DFT results

Rh$_2$MoO$_6$ (P4$_2$/mnm)
functional: hybrid DFT (HSE06)
remark: doubtful: it includes the strain energy of another functional's geometry
formation energy: -1.31 eV per atom

BiIn$_3$Te$_6$ (P2$_1$/m)
functional: DFT (r2SCAN)
remark: doubtful: it includes the strain energy of another functional's geometry
formation energy: -0.32 eV per atom